First-principles data

## In$_3$TeS$_2$Cl$_3$ (Cmc2$_1$)
r2SCAN+rVV10 with the gap of HSE06, with independent particles results
film k at 193 nm: 1.42
Re(ñ) of the film at 193 nm: 2.25